Calculated properties

Task: estimate the DFT-PBEsol result for HfScGe₄ (#38).
Answer: resistivity of a square wire of width 8 nm at 300 K, including spin-orbit coupling 28.5 μΩ·cm

Q: What does DFT-PBEsol give for NiHf₆Sb₂ (#189)?
A: The resistivity of a square wire of width 8 nm at 300 K, including spin-orbit coupling is 20.7 μΩ·cm.

Task: estimate the DFT-PBEsol result for AgSn2Se3 (Immm).
Answer: resistivity of a square wire of width 8 nm at 300 K, including spin-orbit coupling 51.6 μΩ·cm